Computed values

With r²SCAN+rVV10, we obtain for the reaction HfCp(NMe2)3 → C11H22HfN3* + H* (by C-H scission; HfCp(NMe2)3 = (cyclopentadienyl)tris(dimethylamido)hafnium) at a full inhibitor layer of thiophene (bound by thiophene → C4H3S* + ½ H2; 4.7 per nm²) on bare Cu(111) (1.48 nm² cell) a Bader charge of the reacting Cu atom at the transition state of 0.08 e, a Bader charge of the reacting C atom at the transition state of 0.55 e and a Bader charge of the reacting H atom at the transition state of -0.21 e.